1. amorphous SiO2 with 4.1 OH per nm², reaction [C4H7O2]* + MoO2Cl2 → Cl* + [C4H7O2]MoO2Cl at a full inhibitor layer of butanoic acid (bound by nPrCOOH + OH* → C4H7O2* + H2O; 3.4 per nm²), less one molecule per cell,, 1.45 nm² cell: ωB97M-V//r²SCAN+rVV10 (remark: not checked against measurements; from a constrained structure, not a true saddle; one patch of a glass that a learned potential made; the slab has a lower form) transition-state energy (relative to the separated reactants) 0.76 eV, activation barrier (from the adsorbed state) 1.55 eV